Ba2ScIrO6 [Fm-3m], C substituting for O, 1 in 18 by MACE-MPA-0 (machine-learned potential) => substitution energy E_sub 5.42 eV
trigonal ordered In0.25Al0.75As0.5Sb0.5 [P3m1], point defect Sn(As) (next to 4 Al), 1 in 8 by HSE (remark: doubtful: it includes the strain energy of another functional's geometry) => substitution energy E_sub 1.86 eV